crystal; symmetry; theory; remark; formation energy [eV/atom]
monoclinic InGaBP3; Cm; r2SCAN-L; doubtful: it includes the strain energy of another functional's geometry; -0.25
orthorhombic Pb3SO4I2; Amm2; DFT-HSE06; -; -0.86
SrBi2S4; R-3m; rVV10; -; -1.01
cubic Y2Ni6B; Fm-3m; SevenNet-l3i5 (machine-learned potential); -; -0.42